Task: estimate the r²SCAN result for TiSnO₄ (110) [Cmmm] (top layer O, then Sn, from the bulk band edges).
Answer: E_vac − E_VBM 8.41 eV

Q: What does HSE06 give for BaBe(PO₄)F (010) [Cc] (top layer O, then O, from the bulk band edges)?
A: The E_vac − E_VBM is 8.50 eV.

Q: What does r2SCAN+U give for the (110) surface of RbFeP2O7 [P21/c] (ending in O over half a plane of Rb2O2 and Rb, from the bulk band edges)?
A: The E_vac − E_VBM is 6.94 eV.

Q: What does HSE06 give for CsB₅O₈ (100) [P2₁/c] (top layer O, then O and BO, from the bulk band edges)?
A: The E_vac − E_VBM is 9.02 eV.

Task: estimate the r²SCAN result for Rb₂NbF₆ (101̄0) [P3̄m1] (top layer RbF, then 2 F, from the bulk band edges).
Answer: E_vac − E_VBM 2.40 eV

Task: estimate the HSE06 result for double perovskite Mn₂CrSbO₆ (101) (top layer O, then O, O and Mn₂CrSb, from the bulk band edges).
Answer: E_vac − E_VBM 6.70 eV

Q: What does r2SCAN+U give for CaMnTeO₆ (112̄1) [P312] (top layer a half layer of O, then a half layer of CaO₂, a half layer of O and MnTe, from the bulk band edges)?
A: The E_vac − E_VBM is 7.87 eV.

Q: What does HSE06 give for AgCuCdSiSe₄ (101) [I4̄] (top layer a half layer of Cd, then Se, from the bulk band edges)?
A: The E_vac − E_VBM is 5.65 eV.